* non-crystalline InGaZnO₄ formed by cooling at 3 kelvin per picosecond, Zn atom (bonded to 4 O; 2.26 Å from the defect) at interstitial H (charge +1; as a hydroxyl; nearest metals Zn at 2.3 Å, Ga at 2.4 Å, Zn at 2.4 Å, In at 2.6 Å and Zn at 2.7 Å): HSE06 on r2SCAN geometries (remark: such values missed their lab check; a learned potential made the glass) quadrupole coupling C_Q of ⁶⁷Zn 13.8 MHz